According to r2SCAN+SOC, the (100) surface of Ta8Sn in I4/mmm (9.8 Å film) has a theoretical band gap of 0.00 eV.

According to GGA-PBEsol, tetragonal Cu2 P1 Se4 (101) in I-42m (t_film = 9.7 Å) has a theoretical band gap of 0.00 eV.

According to HSE, rhombohedral Pd4 Sc2 Y1 Zn1 (11-20) in R-3m (t_film = 9.1 Å) has a theoretical band gap of 0.00 eV.

At the r²SCAN level, cubic C3 O1 Ti4 in Pm-3m shows a theoretical band gap of 0.00 eV.

According to sX-LDA, trigonal Cr3 N6 W2 Zr1 in P312 has a theoretical band gap of 0.00 eV.

At the GGA-PBEsol level, orthorhombic Pd6 Pt2 V1 (100) in Fmmm (t_film = 7.7 Å) shows a theoretical band gap of 0.00 eV.

According to r2SCAN-L, monoclinic Mo2 S3 Se5 Sn2 in Pm has a theoretical band gap of 0.00 eV.

At the BLYP level, the (001) surface of Ti3Al in Pmmn (10.1 Å film) shows a theoretical band gap of 0.00 eV. Experimentally, bulk Ti3Al (P63/mmc) has a band gap of 0 eV (metallic, no gap).

According to HSEsol+SOC, monoclinic Co1 Hf2 Sn1 (010) in P2₁/m (t_film = 7.2 Å) has a theoretical band gap of 0.00 eV.

At the r2SCAN+SOC level, La2WMoC3 in Cm shows a theoretical band gap of 0.00 eV.

At the r²SCAN level, a (110) slab of Cl3 Fr1 Tl1 (thickness ~8 Å, F replacing the outermost Cl atoms) shows a theoretical band gap of 2.66 eV.

According to HSE, tetragonal Cu1 Pt5 in P4/mmm has a theoretical band gap of 0.00 eV.